First-principles data

With PBEsol, we obtain for HfGeO4 in Cmmm a hole conductivity effective mass (directional harmonic mean) of 1.640 mₑ.
With optB88-vdW, we obtain for Ga3Al3NAs5 in Pmm2, No. 25 (+1.6% (001) biaxial strain, out-of-plane dimension fixed) a hole conductivity effective mass (directional harmonic mean) of 0.119 mₑ.
With GLLB-SC, we obtain for KO3Br in R3m, No. 160 (biaxially strained by -2% in the (0001) plane) a hole conductivity effective mass (directional harmonic mean) of 1.452 mₑ.
With GFN1-xTB (tight binding), we obtain for 2H-SiC (biaxially strained by +0.8% in the (10-10) plane) a hole conductivity effective mass (directional harmonic mean) of 1.036 mₑ, a total energy per atom referenced to zero strain of 2.049 meV per atom and an average in-plane normal stress (+ tensile, − compressive) of 3.597 GPa. Experiment gives SiC (6H, P63mc) a hole mass of 1 m_e (p-type, Hall measurements).
Calculations on Mg2HfSnO6 in R3, No. 146 with PBE (remark: doubtful) yield a hole conductivity effective mass (directional harmonic mean) of 2.532 mₑ.
Calculations on Mg2GeSiN4 in P2_1, No. 4 with LDA yield a hole conductivity effective mass (directional harmonic mean) of 1.570 mₑ.
Calculations on TaNbSb2O10 in Pm, No. 6 (biaxially strained by -2.4% in the (001) plane) with vdW-DF-C09 (remark: doubtful) yield a hole conductivity effective mass (directional harmonic mean) of 2.268 mₑ.
Calculations on CsRbPtI6 in F-43m, No. 216 with revTPSS (remark: doubtful) yield a hole conductivity effective mass (directional harmonic mean) of 0.885 mₑ.
With PBEsol, we obtain for SrSc2ZrO6 in I-42m, No. 121 a hole conductivity effective mass (directional harmonic mean) of 1.077 mₑ.
Calculations on Cs2Te3 in Cmc2_1, No. 36 with LDA yield a hole conductivity effective mass (directional harmonic mean) of 0.554 mₑ.
With PBE, we obtain for ScTaO4 in P2/c, No. 13 (at the lattice parameters of InTaO4) a hole conductivity effective mass (directional harmonic mean) of 2.748 mₑ.
Calculations on phenacite-type Ge3N4 with PBEsol yield a hole conductivity effective mass (directional harmonic mean) of 5.099 mₑ.
Calculations on ordered AlP0.875As0.125 in R3m, No. 160 (biaxially strained by -0.75% in the (0001) plane) with PBE yield a hole conductivity effective mass (directional harmonic mean) of 0.400 mₑ, a total energy per atom referenced to zero strain of 1.403 meV per atom and an average in-plane normal stress (+ tensile, − compressive) of -1.381 GPa.
Calculations on YLuScAlO6 in R3, No. 146 (at the lattice parameters of LuInScAlO6) with mBJ (remark: doubtful) yield a hole conductivity effective mass (directional harmonic mean) of 3.211 mₑ.
With LAK, we obtain for K3InCl6 in Fm-3m, No. 225 (under an applied pressure of 4.5 GPa) (remark: doubtful) a hole conductivity effective mass (directional harmonic mean) of 1.716 mₑ.
With PBE, we obtain for CdPbTe2 in P3m1, No. 156 a hole conductivity effective mass (directional harmonic mean) of 0.522 mₑ.